{"compound": "Pb2NiF6", "space_group": "#164", "method": "DFT-r2SCAN", "me* [m_0]": 1.55}